Within MS1, tetragonal Ir8ReMn [P4/m, #83] (spins up-up-down) is found to have a theoretical band-gap energy of 0.00 eV.